[HSE06 ΔSCF on r2SCAN+rVV10 geometries] amorphous HfO2 with 6.7 OH per nm², surface O atom (bonded to H and Hf, and to Al of the adsorbate; level with the adsorbate-free surface's top heavy atom; one of 2 alike) beside intact adsorbed AlMeCl2, coverage 0.84 per nm² (remark: its lab check passed, but had no case like this; one small patch, and a learned potential made the glass; partly dissociated, with a bond stretched by over 18%): core-level O 1s binding energy (from the vacuum level of the adsorbate-free surface, calibrated to one measured line) = 537.03 eV, core-level O 1s binding-energy shift (relative to the substrate's own line) = 2.68 eV
[PBEsol ΔSCF on r2SCAN+rVV10 geometries] amorphous SiO2 with 2.1 OSiMe3 and 2.1 OH per nm², O atom (in O2; bonded to O, and to Si of the surface) of reacted O2 (turned into CH3O2 (with CH3 from the slab, on Si)), coverage 0.69 per nm² (remark: its lab check passed, but had no case like this; one small patch, and a learned potential made the glass; the surface is metastable, as it has a lower form; other products may be lower): core-level O 1s binding energy (from the vacuum level of the adsorbate-free surface, calibrated to one measured line) = 537.66 eV, core-level O 1s binding-energy shift (relative to the substrate's own line) = 0.12 eV